trigonal CsPbSb (P3m1), temperature: 600, bands: hse06, carriers: holes, doping: 19 | derived from strained cells' stresses (r²SCAN+rVV10) | v_L: 2.5 km s⁻¹
CsSnSb (P63mc), temperature: 600, bands: hse06, carriers: holes, doping: 19 | derived from strained cells' stresses (r²SCAN+rVV10) | v_L: 2.9 km s⁻¹
tetragonal CdCl4Li2 (P4122), temperature: 600, bands: hse06, carriers: electrons, doping: 19 | derived from strained cells' stresses (r²SCAN) | v_L: 4.0 km s⁻¹